DFT results

1. bixbyite In2O3 (space group Ia-3), nearest-neighbor F_i–Zr_In pair, charge +1, spin 1/2, on the In site with 6 O at a mean 2.19 Å, about C1 symmetry, nucleus: In with 6 O at 2.11 to 2.33 Å, 2.33 Å from the atom with the most spin: DD-PBE0 on HSE06 geometries (remark: a lower, rearranged state exists; the isotropic part lacks core polarization) ¹¹⁵In isotropic hyperfine constant -38.0 MHz, axial component of the ¹¹⁵In hyperfine tensor, (A∥ − a_iso)/2 -1.29 MHz